We ran r2SCAN+rVV10 on V2Ta4C3N3 (No. 156) (using the V2W4C3N3 cell parameters) and found that its calculated band gap is 0.00 eV.